Simulation summary

reaction SnCl4(g) + Si2Cl6(g) → Sn(SiCl3)Cl3(g) + SiCl4(g); ωB97X-D3(BJ); d(Sn-Cl) for the reacting bond of reactant 1: 2.28 angstrom; BO_Mayer(Sn–Cl) of the reacting bond in reactant 1: 1.04; Sn Hirshfeld charge (first reactant): 0.56 e; silicon-silicon internuclear separation in the reacting bond of the second reactant: 2.31 angstrom; bond order (Mayer) of the second reactant's Si-Si bond involved in the reaction: 0.90; q(Si) (Hirshfeld, reacting atom of reactant 2): 0.24 e